Ni3InSnSe2 (space group R-3m), Te substituting for Se, 1 in 8; MACE-MPA-0 (machine-learned potential); substitutional energy 0.65 eV
Ba2WO5 (space group No. 62), substitutional phosphorus on the oxygen site (P_{O}) (site 3 of 4), sublattice concentration 1/20; hybrid DFT (HSE06) (remark: doubtful: it includes the strain energy of another functional's geometry); substitutional energy 6.57 eV